Computed values

Calculations on C_N (site 2 of 4) in Ge₃Si₃N₈ [C2] (1 out of 16) with GGA-PBEsol yield a computed largest gap near E_F of 1.530 eV and a computed gap between the highest occupied and lowest unoccupied levels of 0.747 eV.
Calculations on Pd₂Ni₅IrSi₈ [Cm] with GGA-PBE (remark: doubtful: it includes the strain energy of another functional's geometry) yield a formation enthalpy of -0.49 eV/atom.
With HSE, we obtain for a (101)-oriented Li₂PdH₄ surface [I4/mmm] (11.0 Å thick layer) a computed E_gap of 2.85 eV.
With LDA (VWN), we obtain for a (101̄0)-oriented Ti₂Ga surface [P6₃/mmc] (11.6 Å thick layer) (remark: doubtful: it includes the strain energy of another functional's geometry) a surface energy of 2.49 J/m2.
With PBE+D3(BJ), we obtain for Se_Sb⁰ in tetradymite-type Sb₂SeTe₂ [R3̄m] (35-atom supercell at +2% equibiaxial strain parallel to (0001), pure elements as reservoirs) an E_f of 1.21 eV.
Calculations on Al_Cd (site 2 of 2) in CdTe [C2] (1-in-12 doping, with -1.5% equibiaxial strain parallel to (101̄0)) with GGA-PBE yield a substitution energy E_sub of 0.83 eV.
Calculations on a (010)-oriented Hf₂ZrMoC₄ surface [C2/m] (8.1 Å thick layer) with GGA-PBE yield a density of states within about 0.2 eV of the Fermi energy of 0.350 states/eV per atom.
Calculations on Lu₃Sc₅Te [P6̄2m] with r²SCAN yield a density of states within about 0.4 eV of the Fermi energy of 1.035 states/eV per atom and an E_mix (ref. Lu₈Te and Sc₈Te, both P6̄2m) of 0.722 meV per atom.
Calculations on In_As⁰ (site 2 of 5) in In₂Ga₂AlAs₅ [Cm] (relative to the pure elements, supercell of 30 atoms) with SevenNet-0+D3(BJ) (machine-learned potential) yield an E_f of 1.37 eV.
Calculations on V_S⁰ in a sheet of WSSe (36-atom simulation cell) with AM05 (remark: doubtful) yield an IP of 5.62 eV.
Calculations on a nanosheet of Ga₆TeS₅ with HSE06@PBE yield a computed E_gap of 2.95 eV.
Calculations on a (010)-oriented Ti₂CN surface [C2/m] (7.5 Å thick layer) with GGA-PBE yield a density of states within about 0.2 eV of the Fermi energy of 0.363 states/eV per atom.